## HfAuAl (P6₃mc)
r²SCAN results
enthalpy of formation: -0.62 eV per atom

## LiSrSb (P63/mmc)
HSE results
enthalpy of formation: -1.08 eV per atom

## LiBi₂ (P4/mmm)
r²SCAN+rVV10 results
enthalpy of formation: -0.24 eV per atom

## B2CN (P-4m2)
r²SCAN results
enthalpy of formation: -0.39 eV per atom

## CaPd₃H (Pm3̄m)
r²SCAN results
enthalpy of formation: -0.52 eV per atom

## Ta₂MoSn (P4₂/mmc)
r²SCAN results
enthalpy of formation: -0.09 eV per atom

## SnSb2Te (R-3m)
r²SCAN results
enthalpy of formation: -0.02 eV per atom

## Os₂B₃ (P6₃/mmc)
r²SCAN+rVV10 results
enthalpy of formation: -0.27 eV per atom

## VSbO₄ (vanadium antimonate) (Pnna)
r²SCAN results
enthalpy of formation: -2.06 eV per atom

## BiCoO₃ (bismuth cobaltite) (Cc)
r²SCAN+U results
enthalpy of formation: -1.22 eV per atom

## ReAuP₄ (C2/m)
r²SCAN results
enthalpy of formation: -0.23 eV per atom

## CaZn (Cmcm)
r²SCAN results
enthalpy of formation: -0.25 eV per atom

## Li₂Mg₄O₅ (P3̄m1)
HSE results
enthalpy of formation: -2.53 eV per atom

## mixed-valence perovskite CsAuCl₃
r²SCAN results
enthalpy of formation: -1.27 eV per atom

## Cs2Y2W3O13 (C2/c)
r²SCAN results
enthalpy of formation: -2.73 eV per atom

## Pb₂BiO₂ (C2/m)
rev-vdW-DF2 results
enthalpy of formation: -0.92 eV per atom